aqueous [WO(C3H4O3)(OH)2(H2O)] (octahedral, singlet, ligand bound by 1 alcohol O and 1 carboxyl O; ligand, in any protonation state: L-lactate) was studied in B3LYP-D4/C-PCM with 12 explicit outer waters, where its number of hydrogen bonds accepted from outer-sphere water molecules equals 5.